First-principles data

PBEsol run on In2Zr6N in P4/mmm, tetragonal, uniaxially strained by +0.5% along [110] finished: density of states within about 0.2 eV of the Fermi level = 1.002 states/eV per atom, energy relative to the unstrained cell = 0.136 meV/atom, uniaxial stress, positive in tension = 0.524 GPa
MACE-MPA-0 (machine-learned potential) run on Ni4WTi5 in P4/mmm, tetragonal finished: formation energy = -0.30 eV/atom
r2SCAN run on LaGaAsBi in C222_1, orthorhombic, at a pressure of 1 GPa finished: volume = 26.3 Å³/atom
HSE12s run on OsRu3Te4Se4 in C2/m, monoclinic, uniaxially strained by -0.75% along [100] finished: calculated smallest direct gap = 0.908 eV